Simulation summary

When an Y–Nb defect pair (Y_{Zr}–Nb_{Zr}) in monoclinic zirconium dioxide (space group P21/c, no. 14) (charge +1, spin 1/2, about C1 symmetry, nucleus: Zr with 7 O at 2.07 to 2.19 Å, 2.19 Å from the atom with the most spin) is calculated with PBEsol on HSE06 geometries (remark: the isotropic part lacks core polarization), the ⁹¹Zr anisotropic hyperfine coupling constant b (A∥ = a + 2b) is 0.25 MHz.